Compound  System  Theory  Remark  E_des of the etch product [eV]
fluorinated (-111) facet of m-HfO2 carrying 18.3 F per square nanometre  reaction Hf(hfac)3* + F* → Hf vacancy + HfF(hfac)3(g) at a top Hf atom (originally bonded to 6 F; already out on the surface, 6.3 Å from its lattice site), 1.31 nm² supercell with the surface rebuilt  HSE06-D3(BJ)//r2SCAN+rVV10  not checked against measurements; crowded by its periodic images; the surface has many rebuilt forms, and lower ones may exist; the surface is metastable, as it has a lower form  2.58
ZnF2(101)  reaction Zn(hfac)* + F* → Zn vacancy + ZnF(hfac)(g) at a top Zn atom (originally bonded to 5 F), 1.32 nm² cell  rev-vdW-DF2//r2SCAN+rVV10  not checked against measurements  3.06
amorphous ZrF4  reaction ZrI2* + 2 F* → Zr vacancy + ZrF2I2(g) at a top Zr atom (originally bonded to 6 F), 1.39 nm² cell  r2SCAN+rVV10  not checked against measurements; one site of one small amorphous model  2.45
HfF4(100) surface  reaction Hf(dmae)3* + F* → Hf vacancy + HfF(dmae)3(g) (dmae = 2-dimethylaminoethoxide) at a top Hf atom (originally bonded to 6 F), 1.52 nm² supercell  RPBE//r2SCAN+rVV10  not checked against measurements; a state may be metastable  -0.46
NiCl2 (10-14) with one NiCl2 unit added  reaction Ni(C2H5)2* → Ni(C2H5)2(g) at the added Ni atom (originally bonded to 4 Cl), 1.44 nm² supercell  rev-vdW-DF2//r2SCAN+rVV10  not checked against measurements  1.53
InF3(01-12) surface  reaction In(en)* + 3 F* → In vacancy + InF3(en)(g) (en = ethylenediamine) at a top In atom (originally bonded to 6 F), 1.17 nm² supercell  rev-vdW-DF2//r2SCAN+rVV10  not checked against measurements  4.70
bare Cu2O(111)  reaction CuCl(py)2* + H* (on O) → Cu vacancy holding 1 H + CuCl(py)2(g) (py = pyridine) at a top Cu atom (originally bonded to 1 O), 1.24 nm² cell  HSE06-D3(BJ)//r2SCAN+rVV10  not checked against measurements; another spin state is close in energy; crowded by its periodic images; its electronic state is in doubt  4.10
FeCl2(10-14) surface  reaction FeI* + Cl* → Fe vacancy + FeClI(g) at a top Fe atom (originally bonded to 5 Cl), 1.50 nm² supercell  rev-vdW-DF2//r2SCAN+rVV10  not checked against measurements; includes a rearrangement of the surface; its electronic state is in doubt; the vacancy's form may be peculiar to r2SCAN+rVV10  1.57
F-terminated α-Al2O3(0001) (15.3 F/nm²)  reaction Al(SCH3)2* + F* → Al vacancy + AlF(SCH3)2(g) at a top Al atom (originally bonded to 3 O and 3 F), 1.37 nm² supercell  rev-vdW-DF2//r2SCAN+rVV10  not checked against measurements; a state may be metastable  2.00
CaF2(111) surface  reaction Ca(HCOO)2* → Ca vacancy + Ca(HCOO)2(g) at a top Ca atom (originally bonded to 7 F), 1.52 nm² supercell  HSE06-D3(BJ)//r2SCAN+rVV10  not checked against measurements  5.44
CuCl(110)  reaction Cu(py)* + Cl* → Cu vacancy + CuCl(py)(g) (py = pyridine) at a top Cu atom (originally bonded to 3 Cl), 1.60 nm² cell  HSE06-D3(BJ)//r2SCAN+rVV10  not checked against measurements; the whole slab distorted, so it may not be the real surface  2.22
GaF3(01-12), fivefold site  reaction Ga(CF3COO)3* → Ga vacancy + Ga(CF3COO)3(g) at a top Ga atom (originally bonded to 5 F), 2.01 nm² supercell  rev-vdW-DF2//r2SCAN+rVV10  not checked against measurements; a state may be metastable  3.52
LaCl3(10-10) surface  reaction La(acnac)3* → La vacancy + La(acnac)3(g) (acnac = 4-iminopent-2-en-2-olate) at a top La atom (originally bonded to 8 Cl), 1.96 nm² supercell  ωB97M-V//r2SCAN+rVV10  not checked against measurements; a state may be metastable  5.04
HfF4(100)  reaction Hf(OH)* + 3 F* → Hf vacancy + HfF3(OH)(g) at a top Hf atom (originally bonded to 6 F), 1.52 nm² cell  r2SCAN+rVV10  not checked against measurements  3.95
ScF3(100), fivefold site  reaction Sc(N2H4)2* + 3 F* → Sc vacancy + ScF3(N2H4)2(g) at a top Sc atom (originally bonded to 5 F), 1.62 nm² supercell  rev-vdW-DF2//r2SCAN+rVV10  not checked against measurements; a state may be metastable; includes a rearrangement of the surface; the vacancy's form may be peculiar to r2SCAN+rVV10  5.31
CoCl2 (10-14) with one CoCl2 unit added  reaction Co(hfac)* + Cl* → CoCl(hfac)(g) at the added Co atom (originally bonded to 4 Cl), 1.49 nm² supercell  rev-vdW-DF2//r2SCAN+rVV10  not checked against measurements  1.42
CrF3(01-12), fivefold site  reaction Cr(CH3)3* → Cr vacancy + Cr(CH3)3(g) at a top Cr atom (originally bonded to 5 F), 1.27 nm² supercell  HSE06-D3(BJ)//r2SCAN+rVV10  not checked against measurements; a state may be metastable; includes a rearrangement of the surface  2.13
α-AlF3(01-12) with one added AlF3 unit  reaction Al(NH2)3* → Al(NH2)3(g) at the added Al atom (originally bonded to 5 F), 1.92 nm² cell  RPBE//r2SCAN+rVV10  not checked against measurements  3.22
CoF2(110) surface  reaction Co(hfac)* + F* → Co vacancy + CoF(hfac)(g) at a top Co atom (originally bonded to 5 F), 1.25 nm² supercell  RPBE//r2SCAN+rVV10  not checked against measurements; its electronic state is in doubt  0.69
chlorinated (-111)-oriented slab of monoclinic HfO2 with 9.2 × 10¹⁴ chlorine atoms per cm²  reaction Hf(dmpe)* + 4 Cl* → Hf vacancy + HfCl4(dmpe)(g) (dmpe = 1,2-bis(dimethylphosphino)ethane) at a top Hf atom (originally bonded to 4 O and 3 Cl), 1.31 nm² supercell  ωB97M-V//r2SCAN+rVV10  not checked against measurements; includes the strain of a crowded layer; may include a rearrangement of the surface  1.90
fluorinated (110) face of rutile-phase SnO2 carrying 9.3 fluorine atoms per square nanometer  reaction Sn(CH3)3* + F* → Sn vacancy + SnF(CH3)3(g) at a top Sn atom (originally bonded to 5 O and 1 F), 1.29 nm² supercell  RPBE//r2SCAN+rVV10  not checked against measurements; a state may be metastable; sensitive to the slab's thickness  0.97
bare anatase TiO2(101) surface  reaction Ti(tfac)4* + 4 H* (on O) → Ti vacancy holding 4 H + Ti(tfac)4(g) (tfac = trifluoroacetylacetonate) at a top Ti atom (originally bonded to 5 O), 1.55 nm² supercell  rev-vdW-DF2//r2SCAN+rVV10  not checked against measurements; a state may be metastable; crowded by its periodic images  2.60
CuCl2(001) surface  reaction Cu(CH3COO)2* → Cu vacancy + Cu(CH3COO)2(g) at a top Cu atom (originally bonded to 4 Cl), 1.67 nm² supercell  r2SCAN+rVV10  not checked against measurements; a lower magnetic state may exist  2.68
fluorinated (111) surface of cubic bixbyite In2O3, 3.4 F atoms/nm²  reaction In(tfac)* + 2 F* → In vacancy + InF2(tfac)(g) (tfac = trifluoroacetylacetonate) at a top In atom (originally bonded to 3 O and 3 F), 1.78 nm² supercell  RPBE//r2SCAN+rVV10  not checked against measurements; a state may be metastable  2.47